{"formula": "TiTa6Nb2", "sg": "P-3m1", "case": "(11-20) surface, 9.2 Å film", "xc": "DFT-PBEsol", "work function [eV]": 4.81}
{"formula": "tetragonal Mg4Ag5Sn", "sg": "P4/mmm, tetragonal", "case": "(110) facet, d_slab = 4.8 Å", "xc": "DFT-HSE06", "remark": "doubtful: it includes the strain energy of another functional's geometry", "surface energy [J/m²]": 0.67}
{"formula": "PtPd8Sn2", "sg": "Immm", "xc": "DFT-PBEsol", "density of states within about 0.4 eV of the Fermi level [states/eV per atom]": 0.627, "shear modulus (Hill average) [GPa]": 43.36, "Young's modulus (Hill average) [GPa]": 119.9, "Poisson's ratio (Hill average)": 0.383, "longitudinal speed of sound in a polycrystal [km/s]": 4.348, "transverse speed of sound in a polycrystal [km/s]": 1.895}
{"formula": "tetragonal LaYAuZn", "sg": "P4mm, tetragonal", "case": "(110) facet, d_slab = 5.1 Å", "xc": "DFT-r2SCAN", "surface energy [J/m²]": 1.00}
{"formula": "orthorhombic BaMgAg", "sg": "Pnma, orthorhombic", "xc": "TM", "density of states within about 0.4 eV of the Fermi level [states/eV per atom]": 0.693}
{"formula": "trigonal Ni2AuSe3", "sg": "P-3m1, trigonal", "case": "substitutional indium on the gold site (In_{Au}), 1 of 6 replaced", "xc": "v2-sregTM", "density of states within about 0.4 eV of the Fermi level [states/eV per atom]": 0.279}
{"formula": "MgAg5Ga6", "sg": "C2/m", "xc": "HISS", "density of states within about 0.4 eV of the Fermi level [states/eV per atom]": 0.267}
{"formula": "trigonal CaAg2S2", "sg": "P-3m1, trigonal", "xc": "MS2", "hole mass (harmonic mean over directions) [m_e]": 0.457}
{"formula": "rhombohedral Mo3RuGe4", "sg": "R3, rhombohedral", "xc": "DFT-PBEsol", "density of states within about 0.4 eV of the Fermi level [states/eV per atom]": 0.739, "energy of mixing from RuGe and MoGe in the P213 structure [meV/atom]": 17.75}
{"formula": "2H-VSe2", "case": "sheet, 3-layer", "xc": "DFT (LDA)", "calculated band gap [eV]": 0.00}
{"formula": "tetragonal Ti4FePd3", "sg": "P4/mmm, tetragonal", "case": "(110) facet, d_slab = 6.0 Å", "xc": "DFT-PBEsol", "surface energy [J/m²]": 2.05}
{"formula": "trigonal Cs2MgCrH6", "sg": "P-3m1, trigonal", "xc": "DFT (LDA)", "largest spin moment on one atom [μB]": 1.888}
{"formula": "hexagonal Ru2B3", "sg": "P63/mmc, hexagonal", "case": "substitutional bromine on the boron site (Br_{B}) (6-fold site), 1 of 24 replaced", "xc": "HISS", "density of states within about 0.4 eV of the Fermi level [states/eV per atom]": 0.179}
{"formula": "triclinic Ca2MoN3", "sg": "P-1, triclinic", "case": "substitutional carbon on the nitrogen site (C_{N}) (site 2 of 3), 1 of 18 replaced", "xc": "DFT-HSE06", "remark": "doubtful", "calculated widest gap near the Fermi level [eV]": 1.105}
{"formula": "ZrRh5Al4", "case": "(101) film, ca. 9 Å thick, in the ordered crystal's own setting", "xc": "DFT-r2SCAN", "work function [eV]": 3.86}
{"formula": "tetragonal MgScZr2C", "sg": "P4/mmm, tetragonal", "case": "substitutional indium on the magnesium site (In_{Mg}), 1 of 8 replaced", "xc": "DFT (LDA)", "density of states within about 0.4 eV of the Fermi level [states/eV per atom]": 0.700}